{"compound": "breakup of surface-bound (CH₃)₂NNH₂ into adsorbed N(CH₃)₂ and NH₂ fragments on the (111) face of rhodium already carrying 3.0 PF₃ per square nanometer", "system": "slab cell with a surface area of 1.01 nm²", "method": "harmonic transition-state theory on rev-vdW-DF2", "remark": "this method missed its lab check on clean surfaces' barriers; the layer rearranges into a higher form than its reference, and a lower one may exist; may be too fast, as any rise to the separated fragments isn't counted", "200 °C forward rate constant, log10(k/s⁻¹)": 7.7, "300 °C forward rate constant, log10(k/s⁻¹)": 8.8, "400 °C forward rate constant, log10(k/s⁻¹)": 9.6}
{"compound": "surface reaction Ir(CH₂CHCH₂)₃(ads) + O(ads) → Ir(CH₂CHCH₂)₂(CH₂CHCH)(ads) + OH(ads) on Ir(211) bearing 7.7 preadsorbed O per nm²", "system": "slab cell with a surface area of 1.82 nm²", "method": "harmonic transition-state theory on RPBE//rev-vdW-DF2", "remark": "a lower path, on which other bonds change too, may exist; may be too fast, as any rise to the separated fragments isn't counted", "200 °C forward rate constant per site at unit coverages, log10(k/s⁻¹)": -20.4, "300 °C forward rate constant per site at unit coverages, log10(k/s⁻¹)": -14.9, "400 °C forward rate constant per site at unit coverages, log10(k/s⁻¹)": -11.0}
{"compound": "reaction Mo(CH2CHCH2)Cp(CO)2* + O* → Mo(CH2CHCH)Cp(CO)2* + OH* on Mo(110) precovered with 4.6 O per nm²", "system": "slab cell with a surface area of 1.75 nm²", "method": "harmonic transition-state theory on rev-vdW-DF2", "remark": "this method missed its lab check on clean surfaces' barriers; may be too fast, as any rise to the separated fragments isn't counted", "200 °C forward rate constant per site at unit coverages, log10(k/s⁻¹)": -2.4, "300 °C forward rate constant per site at unit coverages, log10(k/s⁻¹)": 0.3, "400 °C forward rate constant per site at unit coverages, log10(k/s⁻¹)": 2.2}
{"compound": "the reaction CH3CH(CH3)OH* → CH3CH(CH2)OH* + H* on Ru(0001) precovered with 3.1 Me-amd per nm²", "system": "1.59 nm² cell, Me-amd: N,N'-dimethylacetamidinate", "method": "harmonic transition-state theory on r2SCAN+rVV10//rev-vdW-DF2", "remark": "the same calculation in rev-vdW-DF2 missed its lab check on clean surfaces' barriers; the barrier may be too high, as the path starts above the reactants' lowest state; may be too fast, as any rise to the separated fragments isn't counted", "200 °C forward rate constant, log10(k/s⁻¹)": -0.1, "300 °C forward rate constant, log10(k/s⁻¹)": 1.8, "400 °C forward rate constant, log10(k/s⁻¹)": 3.1, "log10 of the reactive uptake coefficient at 300 °C, excluding site blocking by the layer": -10.3}
{"compound": "SiH₃N(C(CH₃)(NCH(CH₃)₂))(CH(CH₃)₂)* → SiH₂N(C(CH₃)(NCH(CH₃)₂))(CH(CH₃)₂)* + H* on Ni/Si-terminated NiSi(010) (axes b < a < c)", "method": "harmonic transition-state theory on r2SCAN+rVV10//rev-vdW-DF2", "remark": "the same calculation in rev-vdW-DF2 missed its lab check on barriers; a lower, chelated state may have been missed", "200 °C forward rate constant, log10(k/s⁻¹)": 12.8, "300 °C forward rate constant, log10(k/s⁻¹)": 12.8, "400 °C forward rate constant, log10(k/s⁻¹)": 12.9}
{"compound": "reaction Mo(cyclo[CCHCHCHCHCH])(C6H6)* → Mo(C6H6)* + cyclo[CCHCHCHCHCH]* on Mo/Si-terminated tetragonal MoSi2(110)", "method": "harmonic transition-state theory on rev-vdW-DF2", "remark": "this method missed its lab check on barriers", "200 °C forward rate constant, log10(k/s⁻¹)": 4.7, "300 °C forward rate constant, log10(k/s⁻¹)": 6.1, "400 °C forward rate constant, log10(k/s⁻¹)": 7.2, "lg(k_rev/s⁻¹) at 300 °C, site-normalised, unit coverages": 5.9}